First-principles data

Zr4AlN2 (space group Cmcm) by r²SCAN → coherence length without defects in r2SCAN 1041 nm, London penetration depth without defects in r2SCAN 71 nm, product of λ and the phonons' mean square energy in r2SCAN 439 meV², logarithmic mean energy of the phonons that couple in r2SCAN 25.4 meV
CaAgIn4 (space group Cmcm) by r²SCAN → coherence length without defects in r2SCAN 1617 nm, London penetration depth without defects in r2SCAN 53 nm, product of λ and the phonons' mean square energy in r2SCAN 46 meV², logarithmic mean energy of the phonons that couple in r2SCAN 7.1 meV, depairing current density without defects 2.26 MA/cm²
orthorhombic Ba4Ag3Zn (space group #25) by r²SCAN → coherence length without defects in r2SCAN 2787 nm, London penetration depth without defects in r2SCAN 76 nm, product of λ and the phonons' mean square energy 25.2 meV², logarithmic mean energy of the phonons that couple in r2SCAN 6.5 meV
orthorhombic Ti2ZnGe3 (space group #38) by r²SCAN → coherence length without defects in r2SCAN 1060 nm, London penetration depth without defects in r2SCAN 58 nm, product of λ and the phonons' mean square energy in r2SCAN 198 meV², logarithmic mean energy of the phonons that couple 18.5 meV
orthorhombic Ho2Rh3Sn5 (space group #36) by r²SCAN → coherence length without defects in r2SCAN 3455 nm, London penetration depth without defects in r2SCAN 71 nm, product of λ and the phonons' mean square energy in r2SCAN 69 meV², logarithmic mean energy of the phonons that couple in r2SCAN 10.9 meV
orthorhombic ErPtGe (space group #62) by r²SCAN → coherence length without defects in r2SCAN 620 nm, London penetration depth without defects in r2SCAN 58 nm, product of λ and the phonons' mean square energy in r2SCAN 83 meV², logarithmic mean energy of the phonons that couple in r2SCAN 11.0 meV
rhombohedral SmThN2 (space group #166) by r²SCAN → coherence length without defects in r2SCAN 830 nm, London penetration depth without defects in r2SCAN 46 nm, product of λ and the phonons' mean square energy in r2SCAN 503 meV², logarithmic mean energy of the phonons that couple in r2SCAN 27.5 meV, thermodynamic critical field at 0 K 7 mT